Calculated properties

germanium disulphide [No. 122], -1.5% (001) biaxial strain
functional: PET-OMat-S (machine-learned potential)
lowest optical phonon frequency at Γ (imaginary shown as negative): 87.44 1/cm

vulcanite cupric telluride, +4.5% (001) biaxial strain
functional: rVV10
lowest optical phonon frequency at Γ (imaginary shown as negative): 65.89 1/cm

Pd7Zn [No. 225]
functional: PBEsol
lowest optical phonon frequency at Γ (imaginary shown as negative): 90.18 1/cm
e-ph coupling constant: 0.281
electronic mean free path at room temperature: 8.074 nm

FeNi2Ge [Fm-3m]
functional: r2SCAN
lowest optical phonon frequency at Γ (imaginary shown as negative): 148.2 1/cm